First-principles data

Calculations on the reaction [C5H7O2]* + MoCl5 → Cl* + [C5H7O2]MoCl4* at a full inhibitor layer of acetylacetone (enol) (bound by Hacac + OH* → C5H7O2* + H2O; 2.8 per nm²) on native oxide of Co metal (wurtzite CoO(0001) model, 5.7 bridging OH groups per nm²) (1.40 nm² cell, gas at 10 Pa) with transition-state theory on HSE06-D3(BJ)//r2SCAN+rVV10 (remark: not checked against measurements; from a constrained structure, not a true saddle; its electronic state is in doubt; with estimated vibrations) yield a log10 of the rate constant of the reaction from the adsorbed state in s⁻¹ (400 °C) of -17.0.
With transition-state theory on optB88-vdW//r2SCAN+rVV10, we obtain for the reaction O-H* + AlMe2(OiPr) → O-AlMe2* + iPrOH (AlMe2(OiPr) = isopropoxodimethylaluminium) at a full inhibitor layer of acetic acid (bound by AcOH + OH* → C2H3O2* + H2O; 5.4 per nm²), less one molecule per cell, on amorphous Al2O3 with 7.2 OH per 100 Å² of surface (1.11 nm² cell, gas at 10 Pa) (remark: not checked against measurements; one patch of a glass that a learned potential made; the reference layer relaxed to a lower form; the slab has a lower form; with estimated vibrations) a log10 of the rate constant of the reaction from the adsorbed state in s⁻¹ (250 °C) of -2.8.
Calculations on the reaction HfCl4 → HfCl3* + Cl* at a full inhibitor layer of butanethiol (bound by BuSH → C4H9S* + H*; 0.7 per nm²) on dried amorphous SiO2, with strained, exposed Si and 1.4 free OH per nm² (1.45 nm² cell, gas at 10 Pa) with transition-state theory on optB88-vdW//r2SCAN+rVV10 (remark: not checked against measurements; from a constrained structure, not a true saddle; one patch of a glass that a learned potential made; the slab has a lower form; with estimated vibrations) yield a log10 of the rate constant of the reaction from the adsorbed state in s⁻¹ (250 °C) of 11.3.
With transition-state theory on optB88-vdW//r2SCAN+rVV10, we obtain for the reaction Mo(CO)6 → Mo(CO)5* + CO* at a full inhibitor layer of benzotriazole (bound by benzotriazole → C6H5N3*; 2.0 per nm²) on Mo(110) (clean surface) (1.54 nm² cell, gas at 10 Pa) (remark: not checked against measurements; a higher saddle may lie on the way; from a constrained structure, not a true saddle; the inhibitors move aside, over an unknown barrier; with estimated vibrations) a log10 of the rate constant of the reaction from the adsorbed state in s⁻¹ (250 °C) of 12.7, a log10 of the reverse rate constant in s⁻¹ (250 °C) of 4.8 and a log10 of the forward rate per site in s⁻¹, ignoring the reverse reaction (250 °C) of 4.1.
Calculations on the reaction O-H* + Ru(EtCp)(dmpd) → O-Ru(dmpd)* + EtCpH (Ru(EtCp)(dmpd) = (2,4-dimethylpentadienyl)(ethylcyclopentadienyl)ruthenium) on Cu2O(100) with 5.6 bridging OH/nm² (model of native copper oxide) (1.43 nm² cell, gas at 10 Pa) with transition-state theory on HSE06-D3(BJ)//r2SCAN+rVV10 (remark: r2SCAN+rVV10 missed its lab check on sticking probabilities; a higher saddle may lie on the way; crowded by its periodic images; with estimated vibrations) yield a log10 of the rate constant of the reaction from the adsorbed state in s⁻¹ (250 °C) of -7.5.
With transition-state theory on optB88-vdW//r2SCAN+rVV10, we obtain for the reaction N-H* + Ru(EtCp)(NC4H4) → N-Ru(NC4H4)* + EtCpH (Ru(EtCp)(NC4H4) = (ethylcyclopentadienyl)(pyrrolyl)ruthenium) on amorphous Si3N4 surface with 4.3 NH2 nm⁻² and 4.3 NH nm⁻² (1.16 nm² cell, gas at 10 Pa) (remark: r2SCAN+rVV10 missed its lab check on sticking probabilities; its edge-sharing tetrahedra may be unusually reactive; one patch of a glass that a learned potential made; the slab has a lower form; with estimated vibrations) a log10 of the rate constant of the reaction from the adsorbed state in s⁻¹ (250 °C) of -4.9.
With transition-state theory on rev-vdW-DF2//r2SCAN+rVV10, we obtain for the reaction Hf(OtBu)4 → Hf(OtBu)3* + OtBu* (Hf(OtBu)4 = tetrakis(tert-butoxo)hafnium) on amorphous HfO2 with 6.7 OH per 100 Å² of surface (2.39 nm² cell, gas at 10 Pa) (remark: this method missed its lab check on sticking probabilities; a higher saddle may lie on the way; an approximate top, which may be no true saddle; one patch of a glass that a learned potential made; with estimated vibrations) a log10 of the rate constant of the reaction from the adsorbed state in s⁻¹ (250 °C) of 3.1.
With transition-state theory on rev-vdW-DF2//r2SCAN+rVV10, we obtain for the reaction GeH4 → GeH3* + H* on (2×1)-reconstructed Si0.5Ge0.5(100) with each dimer atom capped by one Cl (1.22 nm² cell, gas at 10 Pa) (remark: this method missed its lab check on sticking probabilities; one random arrangement of the alloy; with estimated vibrations) a log10 of the rate constant of the reaction from the adsorbed state in s⁻¹ (250 °C) of -4.5.
Calculations on the reaction Hf(MeCp)2Me(OMe) → Hf(MeCp)2(OMe)* + Me* (Hf(MeCp)2Me(OMe) = methoxo(methyl)bis(methylcyclopentadienyl)hafnium) at a full inhibitor layer of acetic acid (bound by AcOH → C2H3O2* + ½ H2; 7.6 per nm²), less one molecule per cell, on Ru(0001) (clean surface) (1.57 nm² cell, gas at 10 Pa) with transition-state theory on rev-vdW-DF2//r2SCAN+rVV10 (remark: not checked against measurements; a surface atom is drawn up, over an unknown barrier; from a constrained structure, not a true saddle; the inhibitors move aside, over an unknown barrier; with estimated vibrations) yield a log10 of the rate constant of the reaction from the adsorbed state in s⁻¹ (250 °C) of -32.8.
Calculations on the reaction MoOF4 → MoOF3* + F* on amorphous MoO3 with 4.1 OH per nm² (a model of molybdenum's native oxide) (1.46 nm² cell, gas at 10 Pa) with transition-state theory on optB88-vdW//r2SCAN+rVV10 (remark: r2SCAN+rVV10 missed its lab check on sticking probabilities; from a constrained structure, not a true saddle; one patch of a glass that a learned potential made; with estimated vibrations) yield a log10 of the rate constant of the reaction from the adsorbed state in s⁻¹ (250 °C) of 1.6.
Calculations on the reaction [C5H14NSi]* + SiH2(NEt2)2 → NEt2* + [C5H14NSi]SiH2(NEt2)* (SiH2(NEt2)2 = bis(diethylamino)silane) at a full inhibitor layer of (dimethylamino)trimethylsilane (bound by SiMe3(NMe2) → SiC5H14N* + ½ H2; 2.0 per nm²) on W(110) (clean surface) (1.48 nm² cell, gas at 10 Pa) with transition-state theory on rev-vdW-DF2//r2SCAN+rVV10 (remark: not checked against measurements; from a constrained structure, not a true saddle; with estimated vibrations) yield a log10 of the rate constant of the reaction from the adsorbed state in s⁻¹ (250 °C) of -26.6.
Calculations on the reaction [C5H7O2]* + Ru(EtCp)2 → EtCp* + [C5H7O2]Ru(EtCp)* (Ru(EtCp)2 = bis(ethylcyclopentadienyl)ruthenium) at a full inhibitor layer of acetylacetone (enol) (bound by Hacac → C5H7O2* + ½ H2; 3.4 per nm²), less one molecule per cell, on clean TiN(100) surface (1.78 nm² cell, gas at 10 Pa) with transition-state theory on rev-vdW-DF2//r2SCAN+rVV10 (remark: not checked against measurements; a structure isn't fully relaxed; from a constrained structure, not a true saddle; its electronic state is in doubt; with estimated vibrations) yield a log10 of the rate constant of the reaction from the adsorbed state in s⁻¹ (250 °C) of -32.3.
With transition-state theory on HSE06-D3(BJ)//r2SCAN+rVV10, we obtain for the reaction O-[C3H9Si]* + MoO2Cl2 → O-MoOCl2(O[C3H9Si])* at a full inhibitor layer of (dimethylamino)trimethylsilane (bound by SiMe3(NMe2) + H* → SiC3H9* + C2H7N; 2.5 per nm²) on a-Si2N2O with mixed termination (1.7 NH2 + 3.4 OH + 3.4 NH per nm²) (1.18 nm² cell, gas at 10 Pa) (remark: not checked against measurements; its edge-sharing tetrahedra may be unusually reactive; one patch of a glass that a learned potential made; the slab has a lower form; with estimated vibrations) a log10 of the rate constant of the reaction from the adsorbed state in s⁻¹ (400 °C) of -2.4.
Calculations on the reaction BuSH → SBu* + H* (by S-H scission; BuSH = butanethiol) on amorphous Ta2O5 with 4.7 OH per 100 Å² of surface (1.27 nm² cell, gas at 10 Pa) with transition-state theory on ωB97M-V//r2SCAN+rVV10 (remark: r2SCAN+rVV10 missed its lab check on sticking probabilities; one patch of a glass that a learned potential made; the slab has a lower form; with estimated vibrations) yield a log10 of the rate constant of the reaction from the adsorbed state in s⁻¹ (250 °C) of 3.8.
With transition-state theory on optB88-vdW//r2SCAN+rVV10, we obtain for the reaction [C8H20NSi]* + HfCl4 → Cl* + [C8H20NSi]HfCl3* at a full inhibitor layer of butyl(dimethylamino)dimethylsilane (bound by SiMe2(nBu)(NMe2) → SiC8H20N* + ½ H2; 1.3 per nm²) on Cu(111) (clean surface) (1.48 nm² cell, gas at 10 Pa) (remark: not checked against measurements; with estimated vibrations) a log10 of the rate constant of the reaction from the adsorbed state in s⁻¹ (250 °C) of 2.1.
Calculations on the reaction O-H* + Hf(NMe2)4 → O-Hf(NMe2)3* + HNMe2 (Hf(NMe2)4 = tetrakis(dimethylamido)hafnium) at a full inhibitor layer of butylphosphonic acid (bound by BuPO3H2 + OH* → PC4H10O3* + H2O; 4.5 per nm²), less one molecule per cell, on hydroxylated ZrO2(-111) in the monoclinic phase, with 4.5 bridging OH/nm² (1.33 nm² cell, gas at 10 Pa) with transition-state theory on optB88-vdW//r2SCAN+rVV10 (remark: not checked against measurements; a higher saddle may lie on the way; an unconfirmed saddle; the reference layer relaxed to a lower form; with estimated vibrations) yield a log10 of the rate constant of the reaction from the adsorbed state in s⁻¹ (250 °C) of -8.7.
With transition-state theory on optB88-vdW//r2SCAN+rVV10, we obtain for the reaction [C5H5N]H* + Ru(EtCp)2 → [C5H5N]Ru(EtCp)* + EtCpH (Ru(EtCp)2 = bis(ethylcyclopentadienyl)ruthenium) at a full inhibitor layer of pyridine (bound by pyridine + H* → C5H6N*; 1.4 per nm²) on amorphous TiO2 with 4.1 OH per 100 Å² of surface (1.46 nm² cell, gas at 10 Pa) (remark: not checked against measurements; one patch of a glass that a learned potential made; the reference layer relaxed to a lower form; with estimated vibrations) a log10 of the rate constant of the reaction from the adsorbed state in s⁻¹ (250 °C) of -11.4.